Calculated properties

Formula & Space group & Method & Result & lab value \\
\hline
InMo3Te3 & P63/m & DFT-PBEsol & average linear CTE at 300 K from full quasi-harmonic PBEsol calculations 27.2 ×10⁻⁶ K⁻¹; magnitude ratio of negative to positive mode contributions to the CTE at 300 K (PBEsol) 0.0 %; isentropic temperature-pressure coefficient (PBEsol, 300 K) 11.6 K/GPa & - \\
AgZn2 & Fd-3m & PBEsol, fully quasi-harmonic & average linear CTE at 300 K from full quasi-harmonic PBEsol calculations 31.1 ×10⁻⁶ K⁻¹ & - \\
Hf2SnC MAX phase & P63/mmc & DFT-PBEsol & average linear CTE at 300 K from full quasi-harmonic PBEsol calculations 7.5 ×10⁻⁶ K⁻¹; magnitude ratio of negative to positive mode contributions to the CTE at 300 K (PBEsol) 0.0 %; mismatch in average coefficient of linear thermal expansion (CLTE) between 300 and 1000 K against a reference of 8 × 10⁻⁶/K (PBEsol) 0.0 ×10⁻⁶ K⁻¹ & linear thermal expansion coefficient = 8.1 10⁻⁶/K (211 MAX phase, polycrystal, dilatometry) \\
ScMg4Rh6P6 & Im-3m & DFT-PBEsol & average linear CTE at 300 K from full quasi-harmonic PBEsol calculations 9.7 ×10⁻⁶ K⁻¹; magnitude ratio of negative to positive mode contributions to the CTE at 300 K (PBEsol) 0.0 % & - \\